Calculated properties

r²SCAN on r²SCAN+rVV10 geometries run on bare (-111) surface of monoclinic HfO2, O atom (bonded to C) of intact adsorbed CO, adsorbed at a surface density of 0.76 × 10¹⁴ per cm² (remark: less sure, as electrons probably drifted into a level that the hole pulls down) finished: final-state Bader charge of O, including the core-hole charge = -0.64 e, number of electrons gained by the adsorbate on core-hole formation from Bader analysis, which overestimates the charge transfer = 0.51
r²SCAN on r²SCAN+rVV10 geometries run on hydroxylated α-cristobalite SiO2(101) (single silanols, 4.9 OH/nm²), O atom (in H5O3Si2; bonded to 2 O) of the adsorbed product of the step O-SiH2(SiH3)* + O3 → O-SiH(SiH3)(OOOH)* (earlier: Si3H8 binds at O-H and loses SiH3 as SiH4), adsorbed at a surface density of 0.61 × 10¹⁴ per cm² (remark: the product may have lower forms; less sure, as electrons probably drifted into a level that the hole pulls down) finished: final-state Bader charge of O, including the core-hole charge = 0.03 e, number of electrons gained by the adsorbate on core-hole formation from Bader analysis, which overestimates the charge transfer = 0.11
r2SCAN run on monoclinic ZrO2 in P21/c, Hf on Zr's site next to La on Zr's site, charge -1, atom: O with 2 Zr at 1.98 to 2.09 Å and 1 La at 2.26 Å, 2.3 Å from the defect finished: ground-state q_Bader(O) = -1.29 e, Δq_Bader(O) relative to the pristine bulk = 0.01 e
r2SCAN run on hexagonal La2O3 in P-3m1, substitutional Y impurity at the La site adjacent to a substitutional Zr impurity at the La site (YLa–ZrLa), net charge -1 e finished: Bader charge of one O atom 0.9 Å from the defect center = -1.41 e, Bader charge of one O atom 2.0 Å from the defect center = -1.38 e, O Bader charge (mean of 2 atoms, 2.9 Å from defect centre) = -1.40 e, O Bader charge (mean of 2 atoms, 3.0 Å from defect centre) = -1.38 e, La Bader charge (mean of 2 atoms, 3.1 Å from defect centre) = 1.96 e, O Bader charge (mean of 2 atoms, 3.3 Å from defect centre) = -1.45 e